Relaxed structures from a DFT study of Zr at the (21-31) twin boundary in hcp Ru

They can include metastable forms and reference structures, such as a clean host or a free molecule. Learned potentials proposed many of the starting structures, and made any amorphous part.

A periodic cell (Ru167Zr), relaxed in r2SCAN with the first 24 atoms held:
168
Lattice="8.6692 6.1701 0 -6.474 6.1701 0 0 0 24.8674" pbc="T T T"
Ru -2.416 6.273 0.571
Ru 2.632 6.273 0.571
Ru 7.68 6.273 0.571
Ru -1.919 2.56 0.914
Ru 3.129 2.56 0.914
Ru 1.702 8.73 0.914
Ru -0.534 4.715 1.592
Ru 4.514 4.715 1.592
Ru 3.087 10.885 1.592
Ru 0.551 2.303 1.689
Ru -0.875 8.473 1.689
Ru 4.173 8.473 1.689
Ru -2.361 2.955 23.524
Ru 2.687 2.955 23.524
Ru -3.431 5.287 23.465
Ru 1.617 5.287 23.465
Ru 6.665 5.287 23.465
Ru 1.261 9.125 23.524
Ru 0.234 3.251 24.295
Ru -1.192 9.421 24.295
Ru 3.856 9.421 24.295
Ru -5.105 6.892 24.648
Ru -0.057 6.892 24.648
Ru 4.99 6.892 24.648
Ru -3.015 4.408 2.404
Ru 2.031 4.408 2.4
Ru 0.606 10.577 2.401
Ru -4.115 6.789 2.51
Ru 0.933 6.789 2.51
Ru 5.98 6.788 2.507
Ru -0.16 0.356 3.255
Ru -1.585 6.526 3.255
Ru 3.462 6.525 3.257
Ru -1.243 2.749 3.472
Ru 3.807 2.749 3.476
Ru 2.377 8.918 3.475
Ru 1.28 2.456 4.153
Ru -4.863 4.857 4.248
Ru -0.148 8.627 4.156
Ru 4.898 8.623 4.151
Ru 0.188 4.858 4.255
Ru 5.232 4.859 4.253
Ru -2.336 4.563 4.992
Ru 2.711 4.569 4.991
Ru 1.284 10.737 4.989
Ru -3.4 6.959 5.127
Ru 1.642 6.963 5.134
Ru 6.691 6.963 5.131
Ru 4.164 6.669 5.847
Ru 0.546 0.501 5.851
Ru -0.877 6.67 5.859
Ru -0.524 2.918 6.014
Ru -1.956 9.094 6.02
Ru 3.093 9.095 6.01
Ru 2.017 2.602 6.721
Ru 0.578 8.778 6.733
Ru 5.624 8.78 6.73
Ru -4.131 5.027 6.875
Ru 0.913 5.022 6.891
Ru 5.969 5.029 6.87
Ru -1.601 4.736 7.593
Ru 3.451 4.74 7.616
Ru 2.016 10.912 7.621
Ru -2.652 7.126 7.765
Ru 2.383 7.129 7.754
Ru 7.433 7.13 7.75
Ru -5.201 6.843 8.46
Ru -0.142 6.849 8.464
Ru 4.893 6.837 8.461
Ru 0.22 3.055 8.574
Ru -1.23 9.253 8.597
Ru 3.804 9.255 8.588
Ru -2.337 2.755 9.268
Ru 2.726 2.796 9.268
Ru 1.313 8.965 9.281
Ru -3.479 5.179 9.49
Ru 1.654 5.173 9.522
Ru 6.651 5.17 9.506
Ru 4.122 4.882 10.264
Ru -1.984 7.317 10.346
Ru 2.681 11.075 10.256
Ru -0.544 1.119 10.364
Ru 3.079 7.28 10.358
Zr -0.911 4.842 10.467
Ru -4.449 7.006 11.006
Ru 5.596 7.016 10.994
Ru 0.976 3.105 11.128
Ru 0.602 7.101 11.069
Ru -0.49 9.414 11.098
Ru 4.547 9.404 11.067
Ru 3.418 2.902 11.879
Ru 1.984 9.118 11.862
Ru -1.767 2.796 11.957
Ru 2.254 5.434 12.192
Ru 7.289 5.467 12.214
Ru -2.869 5.481 12.316
Ru -5.503 6.083 13.021
Ru 4.601 6.072 13.011
Ru -0.433 6.161 13.058
Ru 0.466 3.682 13.334
Ru -0.931 9.799 13.365
Ru 4.123 9.804 13.356
Ru 2.728 7.64 14.03
Ru -0.883 1.474 14.08
Ru 3.056 3.891 14.125
Ru -2.314 7.659 14.075
Ru 1.648 10.061 14.127
Ru -1.967 3.895 14.161
Ru 1.59 1.783 14.841
Ru 5.213 7.945 14.843
Ru 0.17 7.969 14.876
Ru -3.785 5.573 14.965
Ru 1.26 5.58 14.967
Ru 6.313 5.571 14.955
Ru -1.267 5.837 15.731
Ru 3.781 5.829 15.704
Ru 2.356 11.994 15.717
Ru -0.171 3.436 15.92
Ru -1.614 9.608 15.926
Ru 3.441 9.599 15.918
Ru -2.701 3.729 16.605
Ru 2.345 3.731 16.605
Ru 0.921 9.899 16.603
Ru -3.042 7.497 16.71
Ru 2.014 7.494 16.709
Ru 7.057 7.49 16.71
Ru 0.912 1.613 17.436
Ru -0.515 7.786 17.446
Ru 4.535 7.783 17.439
Ru -4.497 5.384 17.59
Ru 0.555 5.388 17.589
Ru 5.601 5.39 17.583
Ru -1.971 5.675 18.306
Ru 3.079 5.675 18.301
Ru 1.652 11.844 18.305
Ru -0.893 3.254 18.468
Ru 4.153 3.255 18.469
Ru 2.73 9.425 18.466
Ru -3.425 3.563 19.18
Ru 1.623 3.565 19.177
Ru 0.198 9.737 19.177
Ru -3.768 7.316 19.329
Ru 1.281 7.317 19.327
Ru 6.328 7.316 19.327
Ru 0.18 1.428 20.075
Ru -1.246 7.598 20.078
Ru 3.803 7.598 20.074
Ru -5.238 5.207 20.204
Ru -0.191 5.206 20.204
Ru 4.857 5.207 20.203
Ru -2.706 5.499 20.921
Ru 2.343 5.499 20.919
Ru 7.39 5.499 20.92
Ru -1.618 3.082 21.039
Ru 3.429 3.083 21.04
Ru 2.004 9.252 21.039
Ru 0.88 3.377 21.723
Ru -0.546 9.547 21.722
Ru 4.501 9.547 21.723
Ru -4.459 7.166 21.974
Ru 0.589 7.166 21.974
Ru 5.637 7.166 21.975
Ru -0.5 1.28 22.702
Ru -1.926 7.449 22.703
Ru 3.121 7.45 22.702
Ru -0.888 5.063 22.802
Ru 4.159 5.064 22.801
Ru 2.733 11.234 22.803

A periodic cell (Ru167Zr), relaxed in r2SCAN with the first 24 atoms held:
168
Lattice="8.6692 6.1701 0 -6.474 6.1701 0 0 0 24.8674" pbc="T T T"
Ru -2.416 6.273 0.571
Ru 2.632 6.273 0.571
Ru 7.68 6.273 0.571
Ru -1.919 2.56 0.914
Ru 3.129 2.56 0.914
Ru 1.702 8.73 0.914
Ru -0.534 4.715 1.592
Ru 4.514 4.715 1.592
Ru 3.087 10.885 1.592
Ru 0.551 2.303 1.689
Ru -0.875 8.473 1.689
Ru 4.173 8.473 1.689
Ru -2.361 2.955 23.524
Ru 2.687 2.955 23.524
Ru -3.431 5.287 23.465
Ru 1.617 5.287 23.465
Ru 6.665 5.287 23.465
Ru 1.261 9.125 23.524
Ru 0.234 3.251 24.295
Ru -1.192 9.421 24.295
Ru 3.856 9.421 24.295
Ru -5.105 6.892 24.648
Ru -0.057 6.892 24.648
Ru 4.99 6.892 24.648
Ru -3.019 4.412 2.397
Ru 2.031 4.412 2.395
Ru 0.603 10.58 2.398
Ru -4.117 6.79 2.503
Ru 0.933 6.791 2.511
Ru 5.979 6.79 2.51
Ru -0.163 0.359 3.253
Ru -1.586 6.528 3.254
Ru 3.461 6.531 3.255
Ru -1.25 2.753 3.47
Ru 3.802 2.753 3.476
Ru 2.375 8.924 3.475
Ru 1.272 2.456 4.148
Ru 0.187 4.86 4.25
Ru -0.153 8.631 4.16
Ru 4.895 8.627 4.16
Ru -4.865 4.864 4.255
Ru 5.23 4.865 4.254
Ru -2.34 4.573 4.988
Ru 2.708 4.572 4.995
Ru 1.279 10.743 4.984
Ru -3.401 6.967 5.129
Ru 1.639 6.973 5.139
Ru 6.694 6.975 5.132
Ru -0.87 6.675 5.845
Ru 0.542 0.509 5.863
Ru 4.17 6.69 5.854
Ru -0.54 2.931 6.018
Ru -1.963 9.094 6.034
Ru 3.09 9.104 6.012
Ru 1.981 2.621 6.686
Ru 0.582 8.789 6.716
Ru 5.615 8.787 6.733
Ru -4.136 5.03 6.878
Ru 0.912 5.032 6.893
Ru 5.965 5.035 6.869
Ru -1.612 4.747 7.63
Ru 3.443 4.805 7.582
Ru 2.006 10.916 7.626
Ru -2.638 7.097 7.728
Ru 7.413 7.144 7.763
Ru 2.372 7.157 7.764
Ru -5.238 6.803 8.472
Ru 4.887 6.843 8.488
Ru -0.169 6.864 8.482
Ru 0.128 3.104 8.588
Ru -1.171 9.281 8.569
Ru 3.805 9.27 8.596
Ru -2.335 2.812 9.292
Zr 2.773 2.81 9.257
Ru 1.32 8.97 9.302
Ru -3.452 5.203 9.542
Ru 1.577 5.236 9.546
Ru 6.649 5.183 9.537
Ru -0.909 4.858 10.252
Ru 4.147 4.959 10.338
Ru 2.684 11.069 10.265
Ru -0.541 1.122 10.362
Ru -1.927 7.239 10.416
Ru 3.074 7.306 10.378
Ru 5.619 7.068 11.026
Ru 0.922 3.194 11.137
Ru -4.503 7.033 11.073
Ru 0.592 7.059 11.063
Ru -0.515 9.387 11.092
Ru 4.547 9.412 11.092
Ru -1.684 2.916 11.878
Ru 3.371 2.906 11.909
Ru 1.952 9.109 11.876
Ru -2.79 5.43 12.23
Ru 2.261 5.441 12.222
Ru 7.288 5.467 12.224
Ru -5.494 6.045 13.044
Ru -0.44 6.082 13.018
Ru 4.62 6.066 13.027
Ru 0.483 3.643 13.377
Ru -0.91 9.78 13.36
Ru 4.13 9.767 13.365
Ru -0.888 1.464 14.04
Ru 2.734 7.629 14.037
Ru -1.976 3.871 14.142
Ru 3.081 3.883 14.141
Ru -2.307 7.629 14.061
Ru 1.658 10.049 14.133
Ru 1.599 1.762 14.844
Ru 0.176 7.936 14.854
Ru 5.217 7.932 14.855
Ru -3.779 5.55 14.963
Ru 1.268 5.56 14.967
Ru 6.319 5.556 14.96
Ru -1.262 5.818 15.712
Ru 3.787 5.817 15.711
Ru 2.362 11.99 15.706
Ru -0.175 3.418 15.922
Ru -1.6 9.59 15.923
Ru 3.445 9.591 15.927
Ru -2.696 3.715 16.61
Ru 2.35 3.717 16.606
Ru 0.925 9.887 16.606
Ru -3.033 7.481 16.706
Ru 2.016 7.482 16.706
Ru 7.064 7.48 16.707
Ru 0.919 1.601 17.439
Ru -0.509 7.772 17.441
Ru 4.539 7.771 17.442
Ru -4.493 5.375 17.585
Ru 0.556 5.374 17.585
Ru 5.605 5.375 17.585
Ru -1.967 5.664 18.302
Ru 3.081 5.664 18.303
Ru 1.654 11.835 18.305
Ru -0.888 3.244 18.471
Ru 4.158 3.244 18.467
Ru 2.732 9.416 18.468
Ru -3.421 3.555 19.178
Ru 1.626 3.556 19.178
Ru 0.2 9.726 19.177
Ru -3.764 7.308 19.327
Ru 1.284 7.308 19.326
Ru 6.332 7.308 19.326
Ru 0.184 1.421 20.075
Ru -1.243 7.592 20.075
Ru 3.805 7.591 20.075
Ru -5.236 5.2 20.203
Ru -0.188 5.2 20.203
Ru 4.859 5.199 20.203
Ru -2.703 5.493 20.92
Ru 2.344 5.494 20.919
Ru 7.392 5.494 20.919
Ru -1.616 3.076 21.039
Ru 3.432 3.076 21.039
Ru 2.005 9.246 21.039
Ru 0.882 3.373 21.723
Ru -0.545 9.542 21.723
Ru 4.502 9.543 21.723
Ru -4.457 7.162 21.973
Ru 0.591 7.162 21.973
Ru 5.638 7.162 21.974
Ru -0.5 1.277 22.703
Ru -1.926 7.447 22.703
Ru 3.122 7.446 22.703
Ru -0.888 5.061 22.802
Ru 4.16 5.061 22.802
Ru 2.733 11.231 22.802

A slab (Ru167Zr, net moment 7.3 μB), relaxed in r2SCAN with the first 24 atoms held:
168
Lattice="8.6692 6.1701 0 -6.474 6.1701 0 0 0 36.56" pbc="T T F"
Ru -3.426 5.297 16.71
Ru 1.621 5.297 16.71
Ru 6.669 5.297 16.71
Ru -2.357 2.965 16.772
Ru 2.691 2.965 16.772
Ru 1.265 9.135 16.772
Ru 0.242 3.263 17.549
Ru -1.184 9.433 17.549
Ru 3.864 9.433 17.549
Ru -5.107 6.9 17.895
Ru -0.059 6.9 17.895
Ru 4.989 6.9 17.895
Ru -2.416 6.271 18.692
Ru 2.632 6.271 18.692
Ru 7.679 6.271 18.692
Ru -1.924 2.556 19.03
Ru 3.123 2.556 19.03
Ru 1.697 8.726 19.03
Ru -0.541 4.71 19.712
Ru 4.506 4.71 19.712
Ru 3.08 10.88 19.712
Ru 0.541 2.297 19.809
Ru -0.885 8.467 19.809
Ru 4.162 8.467 19.809
Zr -0.7 5.991 6.294
Ru -5.598 5.982 6.49
Ru 4.494 6.004 6.492
Ru 0.603 3.54 6.632
Ru 4.201 9.735 6.613
Ru -0.898 9.755 6.619
Ru -1.95 3.861 7.249
Ru 3.084 3.991 7.235
Ru 1.696 10.115 7.255
Ru -0.884 1.498 7.42
Ru -2.342 7.741 7.428
Ru 2.729 7.702 7.418
Ru 1.635 1.743 8.127
Ru 5.265 7.906 8.12
Ru 0.234 7.959 8.098
Ru -3.764 5.567 8.176
Ru 1.25 5.571 8.205
Ru 6.308 5.558 8.208
Ru 3.794 5.836 8.945
Ru 2.366 11.98 8.941
Ru -1.27 5.812 8.961
Ru -0.171 3.429 9.076
Ru -1.603 9.602 9.083
Ru 3.455 9.582 9.08
Ru -2.701 3.728 9.811
Ru 2.349 3.714 9.816
Ru 0.921 9.896 9.82
Ru -3.051 7.491 9.982
Ru 2.009 7.491 9.978
Ru 7.054 7.484 9.978
Ru 0.903 1.622 10.701
Ru -0.517 7.781 10.681
Ru 4.527 7.784 10.708
Ru -4.493 5.388 10.825
Ru 0.556 5.383 10.822
Ru 5.606 5.385 10.831
Ru -1.968 5.674 11.556
Ru 3.082 5.67 11.557
Ru 1.654 11.837 11.556
Ru -0.892 3.262 11.706
Ru 4.161 3.259 11.706
Ru 2.734 9.431 11.707
Ru -3.422 3.569 12.403
Ru 1.628 3.57 12.402
Ru 0.203 9.741 12.406
Ru -3.765 7.319 12.572
Ru 1.28 7.316 12.567
Ru 6.332 7.316 12.573
Ru 0.184 1.431 13.317
Ru -1.241 7.601 13.317
Ru 3.804 7.599 13.316
Ru -5.232 5.208 13.441
Ru -0.184 5.207 13.446
Ru 4.862 5.206 13.447
Ru -2.699 5.506 14.161
Ru 2.347 5.506 14.168
Ru 7.395 5.503 14.167
Ru -1.617 3.086 14.28
Ru 3.431 3.086 14.281
Ru 2.005 9.255 14.282
Ru 0.881 3.383 14.971
Ru -0.545 9.552 14.972
Ru 4.505 9.553 14.969
Ru -4.456 7.173 15.221
Ru 0.592 7.174 15.223
Ru 5.64 7.173 15.223
Ru -0.497 1.285 15.955
Ru -0.885 5.069 16.044
Ru -1.922 7.456 15.951
Ru 3.126 7.456 15.956
Ru 2.738 11.239 16.048
Ru 4.162 5.07 16.051
Ru -3.024 4.407 20.519
Ru 2.024 4.407 20.519
Ru 0.597 10.577 20.518
Ru -4.125 6.786 20.627
Ru 0.923 6.786 20.627
Ru 5.97 6.786 20.627
Ru -0.169 0.356 21.377
Ru -1.596 6.526 21.377
Ru 3.452 6.526 21.377
Ru -1.253 2.749 21.593
Ru 3.795 2.749 21.593
Ru 2.368 8.919 21.593
Ru 1.266 2.454 22.278
Ru -0.16 8.624 22.278
Ru 4.887 8.624 22.278
Ru -4.869 4.863 22.37
Ru 0.179 4.862 22.37
Ru 5.226 4.862 22.37
Ru -2.346 4.566 23.111
Ru 2.702 4.566 23.111
Ru 1.276 10.736 23.111
Ru -3.411 6.968 23.261
Ru 1.637 6.968 23.261
Ru 6.684 6.968 23.261
Ru 0.539 0.504 23.982
Ru -0.888 6.674 23.982
Ru 4.16 6.674 23.982
Ru -0.538 2.925 24.153
Ru -1.965 9.095 24.152
Ru 3.083 9.096 24.152
Ru 1.99 2.623 24.86
Ru 0.563 8.793 24.86
Ru 5.611 8.793 24.86
Ru -4.138 5.031 24.991
Ru 0.91 5.031 24.991
Ru 5.958 5.031 24.991
Ru -1.613 4.742 25.731
Ru 3.435 4.742 25.731
Ru 2.008 10.912 25.731
Ru -2.683 7.146 25.862
Ru 2.365 7.146 25.862
Ru 7.413 7.146 25.862
Ru -5.206 6.845 26.582
Ru -0.158 6.845 26.582
Ru 4.889 6.845 26.582
Ru 0.179 3.086 26.747
Ru -1.247 9.256 26.747
Ru 3.801 9.256 26.747
Ru -2.333 2.772 27.479
Ru 2.715 2.772 27.479
Ru 1.288 8.942 27.479
Ru -3.43 5.179 27.615
Ru 1.618 5.179 27.615
Ru 6.666 5.179 27.616
Ru -0.52 1.114 28.449
Ru -0.904 4.925 28.359
Ru 4.144 4.925 28.359
Ru -1.947 7.284 28.449
Ru 3.101 7.284 28.45
Ru 2.718 11.095 28.359
Ru -4.483 7.059 29.141
Ru 0.565 7.059 29.141
Ru 5.612 7.059 29.141
Ru 0.95 3.299 29.302
Ru -0.476 9.469 29.302
Ru 4.572 9.469 29.302
Ru -1.595 2.935 29.937
Ru 3.453 2.935 29.937
Ru 2.026 9.105 29.937
Ru -2.725 5.342 30.063
Ru 2.322 5.342 30.063
Ru 7.37 5.342 30.063

A slab (Ru167Zr, net moment 7.3 μB), relaxed in r2SCAN with the first 24 atoms held:
168
Lattice="8.6692 6.1701 0 -6.474 6.1701 0 0 0 36.56" pbc="T T F"
Ru -3.426 5.297 16.71
Ru 1.621 5.297 16.71
Ru 6.669 5.297 16.71
Ru -2.357 2.965 16.772
Ru 2.691 2.965 16.772
Ru 1.265 9.135 16.772
Ru 0.242 3.263 17.549
Ru -1.184 9.433 17.549
Ru 3.864 9.433 17.549
Ru -5.107 6.9 17.895
Ru -0.059 6.9 17.895
Ru 4.989 6.9 17.895
Ru -2.416 6.271 18.692
Ru 2.632 6.271 18.692
Ru 7.679 6.271 18.692
Ru -1.924 2.556 19.03
Ru 3.123 2.556 19.03
Ru 1.697 8.726 19.03
Ru -0.541 4.71 19.712
Ru 4.506 4.71 19.712
Ru 3.08 10.88 19.712
Ru 0.541 2.297 19.809
Ru -0.885 8.467 19.809
Ru 4.162 8.467 19.809
Ru -5.607 5.982 6.497
Ru -0.56 5.982 6.497
Ru 4.488 5.982 6.497
Ru 0.575 3.576 6.624
Ru -0.851 9.746 6.624
Ru 4.197 9.746 6.624
Ru -1.929 3.941 7.256
Ru 3.119 3.941 7.256
Ru 1.692 10.111 7.256
Ru -0.891 1.531 7.421
Ru -2.317 7.701 7.421
Ru 2.73 7.701 7.421
Ru 1.646 1.753 8.11
Ru 0.22 7.923 8.11
Ru 5.267 7.923 8.11
Ru -3.785 5.565 8.199
Ru 1.263 5.565 8.199
Ru 6.31 5.565 8.199
Ru -1.262 5.819 8.944
Ru 3.785 5.819 8.944
Ru 2.359 11.989 8.944
Ru -0.165 3.411 9.081
Ru -1.591 9.581 9.081
Ru 3.457 9.581 9.081
Ru -2.7 3.725 9.815
Ru 2.347 3.725 9.815
Ru 0.921 9.895 9.815
Ru -3.04 7.487 9.979
Ru 2.008 7.487 9.979
Ru 7.055 7.487 9.979
Ru 0.909 1.616 10.703
Ru -0.517 7.786 10.703
Ru 4.53 7.786 10.702
Ru -4.491 5.386 10.828
Ru 0.556 5.386 10.828
Ru 5.604 5.386 10.828
Ru -1.967 5.671 11.559
Ru 3.081 5.671 11.559
Ru 1.655 11.841 11.559
Ru -0.89 3.261 11.707
Ru 4.158 3.261 11.707
Ru 2.732 9.431 11.707
Ru -3.419 3.569 12.402
Ru 1.629 3.568 12.402
Ru 0.202 9.738 12.402
Ru -3.765 7.316 12.572
Ru 1.283 7.316 12.572
Ru 6.331 7.316 12.572
Ru 0.184 1.429 13.315
Ru -1.242 7.599 13.315
Ru 3.806 7.599 13.315
Ru -5.232 5.205 13.444
Ru -0.184 5.205 13.444
Ru 4.863 5.206 13.444
Ru -2.7 5.505 14.168
Ru 2.347 5.504 14.168
Ru 7.395 5.505 14.168
Ru -1.617 3.084 14.281
Ru 3.431 3.084 14.281
Ru 2.004 9.254 14.281
Ru 0.882 3.383 14.972
Ru -0.545 9.553 14.972
Ru 4.503 9.552 14.972
Ru -4.456 7.173 15.224
Ru 0.592 7.173 15.223
Ru 5.639 7.173 15.224
Ru -0.496 1.285 15.956
Ru -0.885 5.069 16.049
Ru 4.163 5.07 16.049
Ru -1.922 7.455 15.956
Ru 3.125 7.455 15.956
Ru 2.737 11.24 16.049
Ru -3.025 4.407 20.518
Ru 2.023 4.406 20.52
Ru 0.596 10.577 20.517
Ru -4.126 6.787 20.63
Ru 0.922 6.785 20.627
Ru 5.97 6.786 20.627
Ru -0.169 0.357 21.38
Ru -1.597 6.526 21.378
Ru 3.451 6.526 21.377
Ru -1.253 2.75 21.594
Ru 3.794 2.748 21.595
Ru 2.368 8.919 21.592
Ru 1.266 2.454 22.284
Ru -0.161 8.625 22.277
Ru 4.888 8.624 22.278
Ru -4.871 4.862 22.368
Ru 0.177 4.863 22.371
Ru 5.223 4.863 22.369
Ru -2.347 4.567 23.11
Ru 2.7 4.568 23.11
Ru 1.273 10.735 23.109
Ru -3.411 6.97 23.262
Ru 1.634 6.97 23.261
Ru 6.683 6.966 23.259
Ru 0.536 0.504 23.98
Ru -0.89 6.673 23.985
Ru 4.158 6.676 23.979
Ru 3.08 9.095 24.15
Ru -0.541 2.927 24.156
Ru -1.965 9.094 24.152
Ru 1.988 2.621 24.867
Ru 0.56 8.796 24.861
Ru 5.606 8.792 24.863
Ru -4.138 5.032 24.994
Ru 0.909 5.029 24.991
Ru 5.952 5.033 24.991
Ru -1.613 4.747 25.735
Ru 3.431 4.739 25.739
Ru 2.004 10.91 25.722
Ru -2.688 7.147 25.868
Ru 2.36 7.145 25.865
Ru 7.411 7.146 25.859
Ru -5.213 6.847 26.585
Ru -0.158 6.85 26.575
Ru 4.883 6.851 26.581
Ru 0.171 3.08 26.742
Ru 3.799 9.253 26.741
Ru -1.257 9.262 26.762
Ru -2.339 2.771 27.483
Ru 2.707 2.792 27.468
Ru 1.31 8.939 27.458
Ru -3.439 5.182 27.612
Ru 1.624 5.175 27.604
Ru 6.653 5.187 27.607
Ru 2.711 11.09 28.344
Ru -0.535 1.111 28.444
Ru -0.905 4.93 28.359
Ru 4.118 4.916 28.357
Ru -1.96 7.305 28.467
Ru 3.1 7.276 28.454
Ru -4.534 7.006 29.148
Ru 0.54 7.08 29.144
Ru 5.61 7.059 29.152
Ru 0.945 3.334 29.321
Ru -0.412 9.473 29.285
Ru 4.57 9.474 29.305
Ru -1.602 2.939 29.944
Ru 2.07 9.1 29.948
Ru -2.732 5.345 30.058
Ru 2.184 5.312 30.08
Ru 7.372 5.354 30.061
Zr 3.588 2.908 30.207

A slab (Ru168Zr, net moment 6.8 μB), relaxed in r2SCAN with the first 24 atoms held:
169
Lattice="8.6692 6.1701 0 -6.474 6.1701 0 0 0 36.56" pbc="T T F"
Ru -3.426 5.297 16.71
Ru 1.621 5.297 16.71
Ru 6.669 5.297 16.71
Ru -2.357 2.965 16.772
Ru 2.691 2.965 16.772
Ru 1.265 9.135 16.772
Ru 0.242 3.263 17.549
Ru -1.184 9.433 17.549
Ru 3.864 9.433 17.549
Ru -5.107 6.9 17.895
Ru -0.059 6.9 17.895
Ru 4.989 6.9 17.895
Ru -2.416 6.271 18.692
Ru 2.632 6.271 18.692
Ru 7.679 6.271 18.692
Ru -1.924 2.556 19.03
Ru 3.123 2.556 19.03
Ru 1.697 8.726 19.03
Ru -0.541 4.71 19.712
Ru 4.506 4.71 19.712
Ru 3.08 10.88 19.712
Ru 0.541 2.297 19.809
Ru -0.885 8.467 19.809
Ru 4.162 8.467 19.809
Zr -3.158 5.985 5.662
Ru -5.678 5.982 6.464
Ru -0.519 5.992 6.461
Ru 4.497 5.989 6.489
Ru 0.537 3.589 6.599
Ru 4.172 9.705 6.582
Ru -0.841 9.754 6.626
Ru -1.976 3.942 7.212
Ru 3.131 3.928 7.26
Ru 1.691 10.071 7.257
Ru -0.902 1.546 7.418
Ru -2.307 7.708 7.393
Ru 2.722 7.677 7.42
Ru 1.637 1.754 8.072
Ru 0.224 7.914 8.118
Ru 5.261 7.932 8.104
Ru 1.289 5.549 8.219
Ru -3.804 5.553 8.234
Ru 6.315 5.569 8.197
Ru -1.265 5.823 8.908
Ru 3.784 5.819 8.941
Ru 2.349 11.986 8.963
Ru -0.147 3.407 9.079
Ru -1.572 9.61 9.122
Ru 3.459 9.587 9.081
Ru -2.697 3.729 9.813
Ru 2.348 3.722 9.813
Ru 0.932 9.896 9.821
Ru -3.041 7.487 9.976
Ru 2.008 7.479 9.986
Ru 7.057 7.496 9.977
Ru 0.916 1.612 10.692
Ru -0.521 7.788 10.701
Ru 4.533 7.791 10.695
Ru 0.552 5.384 10.822
Ru 5.603 5.384 10.819
Ru -4.498 5.384 10.852
Ru -1.966 5.671 11.554
Ru 3.078 5.67 11.558
Ru 1.647 11.842 11.554
Ru -0.888 3.261 11.701
Ru 4.158 3.259 11.709
Ru 2.736 9.43 11.708
Ru -3.417 3.565 12.406
Ru 1.632 3.57 12.402
Ru 0.204 9.735 12.403
Ru -3.763 7.32 12.571
Ru 1.281 7.313 12.571
Ru 6.329 7.317 12.573
Ru 0.183 1.433 13.312
Ru -1.243 7.599 13.318
Ru 3.805 7.598 13.317
Ru -5.233 5.207 13.442
Ru -0.185 5.206 13.443
Ru 4.865 5.207 13.445
Ru -2.699 5.505 14.166
Ru 2.347 5.504 14.167
Ru 7.396 5.504 14.168
Ru -1.616 3.085 14.281
Ru 3.431 3.085 14.285
Ru 2.004 9.255 14.281
Ru 0.881 3.383 14.97
Ru -0.544 9.553 14.971
Ru 4.504 9.553 14.97
Ru -4.456 7.173 15.222
Ru 0.592 7.174 15.224
Ru 5.64 7.172 15.221
Ru -0.496 1.285 15.953
Ru -0.884 5.069 16.047
Ru 4.164 5.07 16.048
Ru -1.922 7.455 15.955
Ru 3.126 7.456 15.954
Ru 2.737 11.24 16.051
Ru -3.024 4.407 20.518
Ru 2.024 4.407 20.519
Ru 0.597 10.577 20.519
Ru -4.125 6.786 20.627
Ru 0.923 6.786 20.627
Ru 5.97 6.786 20.627
Ru -0.169 0.355 21.377
Ru -1.596 6.526 21.377
Ru 3.452 6.526 21.378
Ru -1.253 2.749 21.593
Ru 3.794 2.749 21.593
Ru 2.368 8.919 21.593
Ru 1.266 2.454 22.278
Ru -0.16 8.624 22.278
Ru 4.888 8.624 22.278
Ru -4.869 4.862 22.37
Ru 0.179 4.862 22.37
Ru 5.226 4.862 22.37
Ru -2.346 4.566 23.111
Ru 2.702 4.566 23.112
Ru 1.276 10.736 23.111
Ru -3.411 6.968 23.261
Ru 1.637 6.968 23.261
Ru 6.685 6.968 23.261
Ru 0.539 0.504 23.982
Ru -0.888 6.674 23.982
Ru 4.16 6.674 23.982
Ru -0.538 2.925 24.152
Ru -1.965 9.095 24.152
Ru 3.083 9.095 24.152
Ru 1.99 2.623 24.86
Ru 0.563 8.793 24.86
Ru 5.611 8.793 24.86
Ru -4.138 5.031 24.991
Ru 0.91 5.031 24.992
Ru 5.958 5.031 24.992
Ru -1.613 4.742 25.731
Ru 3.435 4.742 25.731
Ru 2.008 10.912 25.731
Ru -2.683 7.146 25.862
Ru 2.365 7.146 25.862
Ru 7.413 7.146 25.862
Ru -5.206 6.845 26.582
Ru -0.158 6.845 26.582
Ru 4.89 6.845 26.582
Ru 0.179 3.086 26.747
Ru -1.247 9.256 26.747
Ru 3.801 9.256 26.747
Ru -2.333 2.772 27.479
Ru 2.715 2.772 27.479
Ru 1.288 8.942 27.479
Ru -3.43 5.179 27.616
Ru 1.618 5.179 27.615
Ru 6.666 5.179 27.616
Ru -0.52 1.114 28.45
Ru -0.904 4.925 28.359
Ru 4.144 4.925 28.359
Ru -1.946 7.284 28.45
Ru 3.101 7.284 28.45
Ru 2.718 11.095 28.359
Ru -4.483 7.059 29.141
Ru 0.565 7.058 29.141
Ru 5.612 7.059 29.141
Ru 0.951 3.299 29.302
Ru -0.476 9.469 29.302
Ru 4.572 9.469 29.302
Ru -1.595 2.935 29.937
Ru 3.453 2.935 29.937
Ru 2.026 9.105 29.937
Ru -2.725 5.342 30.063
Ru 2.322 5.341 30.063
Ru 7.37 5.342 30.063
